Crystal, Symmetry, Theory, Cell volume per atom [Å^3/atom]
Ga5As3Sb2, Cm, rev-vdW-DF2, 26.2
intermetallic Ti3Nb, Fm-3m, PBE, 17.4